Calculated properties

TASK on r2SCAN+rVV10 geometries run on slab of hexagonal wurtzite Al₀.₇₅Y₀.₂₅N(0001) in contact on both sides with the B-terminated surface of short-circuited ZrB₂(0001) electrodes, 8 cation layers thick, ordered alloy with zigzag minority-cation chains, AlB₂-type ZrB₂ strained to match the film, abrupt interfaces, single domain (remark: not checked against measurements; the electrode is strained by up to 5.6%) finished: out-of-plane electric field in the film (negative if it opposes the polarization) = 6.4 MV/cm
PBEsol on r2SCAN+rVV10 geometries run on polar orthorhombic Hf₀.₅Zr₀.₅O₂(111) thin film (space group Pca2_1) with platinum (111) top and bottom electrodes shorted together, 6 cation planes thick, ordered alloy, fcc Pt strained to fit the film, abrupt single-domain model, polarization counted from cubic fluorite, with 1/2 O added and 1/2 H added for each outermost cation at its top interface, polarized toward the top interface (remark: not checked against measurements; an electrode reconstructed) finished: out-of-plane electric field in the film (negative if it opposes the polarization) = 1.7 MV/cm